Computed values

Sb in the Cu matrix at +0.4 GPa and a temperature of 350 °C / PBEsol energies in the five-frequency model (remark: positive pressure is hydrostatic tension) / activation energy of the solute's diffusion: 1.71 eV